Sr2ZrTiO6 in P4/mmm, P4/mmm order with 67% unlike pairs | PBE0 (remark: doubtful: it includes the strain energy of another functional's geometry) | energy relative to the Fm-3m order: 16.25 meV/atom
Cs₂LiLaCl₆ in P4/mmm, ordered P4/mmm structure with 67% unlike-atom pairs | CHGNet 0.3.0 (machine-learned potential) | energy relative to the Fm-3m order: 59.68 meV/atom
Ba₂FeMoO₆ in P4/mmm, ordered P4/mmm structure with 33% unlike-atom pairs | SevenNet-0 (machine-learned potential) | energy relative to the Fm-3m order: 48.61 meV/atom
Cs₂HgSe in P4/mmm, ordered P4/mmm structure with 67% unlike-atom pairs | DFT (PBEsol) | energy relative to the Fm-3m order: 88.79 meV/atom
Cs₂AgYF₆ in P4/mmm, ordered P4/mmm structure with 67% unlike-atom pairs | PET-OMAD-S (machine-learned potential) | energy relative to the Fm-3m order: 30.08 meV/atom
Sr₂TiSnO₆ in P4/mmm, ordered P4/mmm structure with 67% unlike-atom pairs | rev-vdW-DF2 (remark: doubtful: it includes the strain energy of another functional's geometry) | energy relative to the Fm-3m order: 9.836 meV/atom
BaPbSn2O6 in P4/mmm, P4/mmm order with 67% unlike pairs | SCAN (remark: doubtful: it includes the strain energy of another functional's geometry) | energy relative to the Fm-3m order: 1.275 meV/atom
Cs2AuAsI6 in P4/mmm, P4/mmm order with 67% unlike pairs | DFT (PBEsol) | energy relative to the Fm-3m order: 5.176 meV/atom
Ni₂AuSn in Pm3̄m | DFT (LDA) (remark: doubtful: it includes the strain energy of another functional's geometry) | energy relative to the Fm-3m order: 68.56 meV/atom
Cs₂AgBiBr₆ in P4/mmm, ordered P4/mmm structure with 33% unlike-atom pairs | MACE-MPA-0 (machine-learned potential) | energy relative to the Fm-3m order: 38.06 meV/atom
Cs₂LiInBr₆ in P4/mmm, ordered P4/mmm structure with 67% unlike-atom pairs | PET-MAD-S 1.6 (machine-learned potential) | energy relative to the Fm-3m order: 24.76 meV/atom
K₂NaScF₆ in P4/mmm, ordered P4/mmm structure with 33% unlike-atom pairs | DFT (r2SCAN) (remark: doubtful: it includes the strain energy of another functional's geometry) | energy relative to the Fm-3m order: 95.85 meV/atom
Ca₂TiSiO₆ in P4/mmm, ordered P4/mmm structure with 67% unlike-atom pairs | PET-OMAD-S (machine-learned potential) | energy relative to the Fm-3m order: 26.95 meV/atom
Cs₂AgSbCl₆ in P4/mmm, ordered P4/mmm structure with 33% unlike-atom pairs | PET-MAD-S 1.6+D3(BJ) (machine-learned potential) | energy relative to the Fm-3m order: 45.56 meV/atom
Pb₂TiSnO₆ in P4/mmm, ordered P4/mmm structure with 67% unlike-atom pairs | LAK (remark: doubtful: it includes the strain energy of another functional's geometry) | energy relative to the Fm-3m order: 6.073 meV/atom
Pd₂LiBi in P4/mmm, ordered P4/mmm structure with 67% unlike-atom pairs | DFT (PBE) (remark: doubtful: it includes the strain energy of another functional's geometry) | energy relative to the Fm-3m order: 38.37 meV/atom
VMn₂Al in P4₂/mmc | DFT (LDA) (remark: doubtful: it includes the strain energy of another functional's geometry) | energy relative to the Fm-3m order: 35.88 meV/atom
LiAg₂Sn in Pm3̄m | PW91 (remark: doubtful: it includes the strain energy of another functional's geometry) | energy relative to the Fm-3m order: 54.65 meV/atom
Cs₂NaSbCl₆ in P4/mmm, ordered P4/mmm structure with 67% unlike-atom pairs | HSEsol (remark: doubtful: it includes the strain energy of another functional's geometry) | energy relative to the Fm-3m order: 65.14 meV/atom
SrPbTi₂O₆ in P4/mmm, ordered P4/mmm structure with 67% unlike-atom pairs | DFT (PBE) | energy relative to the Fm-3m order: 0.757 meV/atom
Sr₂HfTiO₆ in P4/mmm, ordered P4/mmm structure with 67% unlike-atom pairs | PET-OMat-S (machine-learned potential) | energy relative to the Fm-3m order: 8.290 meV/atom
Ti₆AgAu in P4/mmm, ordered P4/mmm structure with 67% unlike-atom pairs | EAM (force field) | energy relative to the Fm-3m order: 0.370 meV/atom
Cs₂LiYCl₆ in P4/mmm, ordered P4/mmm structure with 67% unlike-atom pairs | hybrid DFT (HSE06) (remark: doubtful: it includes the strain energy of another functional's geometry) | energy relative to the Fm-3m order: 48.72 meV/atom
Ba₂SnPbO₆ in P4/mmm, ordered P4/mmm structure with 33% unlike-atom pairs | DFT (PBE) | energy relative to the Fm-3m order: 5.762 meV/atom